* ordered In0.8Al0.2N (R3m): PET-OMAD-S (machine-learned potential) bulk modulus B 140 GPa